Simulation summary

free-standing (010) slab of monoclinic (P21/c) ZrO<sub>2</sub> with 6 cation layers, with 3 H2O taken up on each face per 27 Å² cell; r²SCAN+rVV10 (remark: not checked against measurements); average bond length in cation layer 1 from the surface (averaged over both surfaces): 2.139 Å; average bond length in cation layer 2 from the surface (averaged over both surfaces): 2.145 Å; average bond length in cation layer 3 from the surface (averaged over both surfaces): 2.144 Å
free-standing (011) slab of monoclinic (P21/c) HfO<sub>2</sub> with 8 cation layers, with 5 H2O taken up on each face per 37 Å² cell; r²SCAN+rVV10 (remark: not checked against measurements); average bond length in cation layer 1 from the surface (averaged over both surfaces): 2.122 Å; average bond length in cation layer 2 from the surface (averaged over both surfaces): 2.118 Å; average bond length in cation layer 3 from the surface (averaged over both surfaces): 2.123 Å; average bond length in cation layer 4 from the surface (averaged over both surfaces): 2.121 Å